According to r2SCAN, Ag9Zn2In (P4/mmm) has an enthalpy of formation of -0.02 eV atom⁻¹.

According to r2SCAN, Ba2Pd4Sn3Bi (P-4m2) has an enthalpy of formation of -0.73 eV atom⁻¹.

According to r2SCAN, hexagonal Zn$_6$Nb$_2$Sc (P6/mmm, No. 191) has an enthalpy of formation of -0.18 eV atom⁻¹.

According to r2SCAN, orthorhombic Ni$_4$Th$_3$Si$_4$ (Immm, No. 71) has an enthalpy of formation of -0.86 eV atom⁻¹.